Simulation summary

Calculations on neutral interstitial Cd (Cd_i) in zincblende CdO (32-atom supercell) with PBE+D3(BJ) yield a calculated gap between filled and empty levels of 0.000 eV. With LDA, we obtain for a Pb-for-Ga substitution (PbGa) (3-fold site) in Ru-Ga compound RuGa3 [P42/mnm] (doped with 4.17% lead) a calculated gap between filled and empty levels of 0.000 eV. With r²SCAN, we obtain for a Sr-for-Ba substitution (SrBa) in Ba-Ag-Bi compound BaAgBi [P63/mmc] (substitution level 1/8) a calculated gap between filled and empty levels of 0.000 eV. With rev-vdW-DF2, we obtain for a neutral Te vacancy (VTe) (site 2 of 2) in ordered MoS0.5Se0.5Te [P3m1] (24-atom supercell) a calculated gap between filled and empty levels of 0.160 eV. With HSE06, we obtain for a neutral P vacancy (VP) (site 3 of 6) in InGa3Al2P6 (indium gallium aluminum phosphide) [P3m1] (36-atom supercell) a calculated gap between filled and empty levels of 0.000 eV, a net spin moment of the cell of 1 μB and a largest spin moment on one atom of 0.125 μB. With HSE06, we obtain for a Mn-for-Si substitution (MnSi) (next to 1 Ge and 3 Si) in ordered Si0.5Ge0.5 [R3m] (+2.4% biaxial strain in the (0001) plane (cubic {111}), 25% Mn substitution) (remark: doubtful: the moment doesn't fit the electron count, so bands are partly filled on this k-mesh) a calculated gap between filled and empty levels of 0.000 eV, a net spin moment of the cell of 3.37 μB and a largest spin moment on one atom of 3.855 μB. With HSE06, we obtain for a neutral Sb vacancy (VSb) in AlGa2P2Sb [P3m1] (24-atom supercell) (remark: doubtful: the moment doesn't fit the electron count, so bands are partly filled on this k-mesh) a calculated gap between filled and empty levels of 0.000 eV, a net spin moment of the cell of 0.500 μB and a largest spin moment on one atom of 0.079 μB. Calculations on a Li-for-Mg substitution (LiMg) in T2-Al2C2Mg (substitution level 1/9) with LDA yield a calculated gap between filled and empty levels of 0.000 eV. With GGA-PBE, we obtain for a neutral As vacancy (VAs) (next to 3 Ga and 1 In) in ordered In0.5Ga0.5P0.5As0.5 [P3m1] (32-atom supercell) a calculated gap between filled and empty levels of 0.000 eV. With PBE0@PBE, we obtain for Li substituting for Na in NaBaSrO6Cl [F-43m] (1 in 4) a calculated gap between filled and empty levels of 3.644 eV. Calculations on a Nb-for-Sn substitution (NbSn) (site 2 of 2) in HgZn2Sn3P6 (mercury zinc tin phosphide) [P-4m2] (substitution level 1/6) with HSE03 (remark: doubtful: the step to a band edge, which was taken from another method's bands, may not hold here) yield a calculated gap between filled and empty levels of 0.000 eV. With r²SCAN, we obtain for neutral interstitial As (As_i) in ordered AlP0.75As0.25 [R3m] (48-atom supercell) a calculated gap between filled and empty levels of 0.380 eV. With PBE+D3(BJ), we obtain for a neutral Te vacancy (VTe) in ordered GaTe0.25Se0.75 [P3m1] (32-atom supercell) a calculated gap between filled and empty levels of 0.164 eV. With LDA, we obtain for neutral Se on the Te site (SeTe) (next to 1 Ti and 2 Zr) in a sheet of ordered Zr0.5Ti0.5SeTe (36-atom supercell) a calculated gap between filled and empty levels of 0.000 eV. Calculations on an Al-for-Sn substitution (AlSn) in PbSSeSn [R3m] (substitution level 1/7) with GGA-PBEsol yield a calculated gap between filled and empty levels of 0.000 eV. Calculations on LaSc2RuO6 (lanthanum scandium ruthenium oxide) [R3] with r²SCAN yield a calculated gap between filled and empty levels of 0.000 eV.